DFT results

Within rev-vdW-DF2//r2SCAN+rVV10, the etch step (*NH)SiF(CH3)2 + HF(g) + NH3(g) → *NH2 + NH3(g) + SiF2(CH3)2(g) (HF breaking the last Si-N back bond, with NH3 as the proton's relay) on α-cristobalite SiO<sub>2</sub>(101) slab terminated by 4.9 single Si–OH groups per nm² of surface (1.63 nm² cell) (remark: not checked against measurements; a proton is already shared or passed in the adsorbed state) is found to have a co-adsorption energy of both molecules before reaction (negative if bound) of -1.65 eV.